When ordered LaP0.2As0.8 (100) [Immm] (6.5 Å film) is calculated with HSE, the average DOS within approximately ±0.2 eV of the Fermi level is 0.357 states/eV per atom.

When a neutral yttrium vacancy (VY) in Y2ScGa9 [P4/mmm] (48-atom cell) is calculated with r2SCAN+SOC, the average DOS within approximately ±0.4 eV of the Fermi level is 0.368 states/eV per atom.